We ran MACE-MPA-0+D3(BJ) (machine-learned potential) on a sheet of Si3C5 (biaxially strained in plane by +1.6%) and found that its E_strain is 7.107 meV atom⁻¹ and its mean in-plane 2D stress (positive = tensile) is 3.655 N/m.
When Li4BaN2 in No. 141 (+1% biaxial (110) strain at constant perpendicular cell length) is calculated with DFT-PBEsol, the E_strain is 0.811 meV atom⁻¹ and the mean in-plane stress (negative in compression) is 1.184 GPa.
When ordered AlAs0.5Sb0.5 in No. 216 ((001) in-plane biaxial strain of -0.5%) is calculated with MACE-MPA-0 (machine-learned potential), the E_strain is 0.321 meV atom⁻¹ and the mean in-plane stress (negative in compression) is -0.393 GPa.
When akimotoite (MgSiO3) in No. 148 (+3% biaxial (0001) strain at constant perpendicular cell length) is calculated with DFT-PBE, the E_strain is 26.52 meV atom⁻¹ and the mean in-plane stress (negative in compression) is 14.73 GPa.
When Ag3Cu9Sn4 in No. 6 (+4.5% [001] uniaxial strain) is calculated with RPBE (remark: doubtful), the E_strain is 6.098 meV atom⁻¹.
We ran DFT-PBE on ordered LiCl0.5I0.5 in No. 166 ((10-10) in-plane biaxial strain of -2.4%) and found that its E_strain is 3.184 meV atom⁻¹ and its mean in-plane stress (negative in compression) is -0.940 GPa.
When ZrMoO4 in P21 (+3% uniaxial strain along [001]) is calculated with PET-OMAD-S (machine-learned potential), the E_strain is 5.269 meV atom⁻¹ and the longitudinal stress in uniaxial tension (+) or compression (−) is 4.596 GPa.
When Pd4Au3Ag in No. 12 ((100) in-plane biaxial strain of +1.5%) is calculated with EAM (force field), the E_strain is 2.883 meV atom⁻¹ and the mean in-plane stress (negative in compression) is 1.883 GPa.